TM predicts that the (001) facet of Hf$_{3}$N$_{4}$ (hafnium nitride) (space group C2/m) (16.2-Å-thick slab) has an electron affinity of 4.06 eV.

vdW-DF2 gives a sheet of Li2HfCl6 (space group R-3) (2 layers) an electron affinity of 4.17 eV.

HSE06 hybrid DFT predicts that the (010) facet of BeHgZnTe$_{3}$ (beryllium mercury zinc telluride) (space group Imm2) (4.3-Å-thick slab) has an electron affinity of 3.12 eV.

DFT-LDA gives a freestanding sheet of YI$_{3}$ (yttrium iodide) (space group R$\bar{3}$) (2-layer) an electron affinity of 3.84 eV.

r2SCAN meta-GGA gives the (100) surface of HgZn4Te5 (space group Imm2) (4.3 Å film) an electron affinity of 3.25 eV.

GGA-PBEsol predicts that Tl$_{5}$Br$_{4}$I(110) (space group I4/mmm) (10.0-Å-thick slab) has an electron affinity of 3.11 eV.

HSE06 hybrid DFT predicts that the (001) surface of SrSeO4 (space group P21/c) (6.9 Å film) has an electron affinity of 2.81 eV.

GGA-PBEsol predicts that the (110) surface of InSn2Sb (space group I-42d) (4.6 Å film) has an electron affinity of 4.19 eV.

r2SCAN meta-GGA gives ZnInNO(100) (space group Pca2$_{1}$) (5.9-Å-thick slab) an electron affinity of 4.30 eV.

GGA-PBEsol gives the (100) surface of matlockite-type BaFI (space group P4/nmm) (6.9 Å film) an electron affinity of 1.57 eV.

HSE12 gives a freestanding sheet of In$_{3}$GaTe$_{2}$Se$_{2}$ (space group Pm) (2-layer) (remark: doubtful) an electron affinity of 4.20 eV.

HSEsol gives a freestanding sheet of Sn$_{2}$SSe$_{3}$ (space group R$\bar{3}$m) (2-layer) (remark: doubtful: this k-mesh is coarse for a metal) an electron affinity of 5.41 eV.